TiPd12Sn3 (P4/mmm)
functional: r2SCAN
Bader partial charge averaged over Ti sites: 1.60 e
Bader partial charge averaged over Pd sites: -0.35 e
Bader partial charge averaged over Sn sites: 0.86 e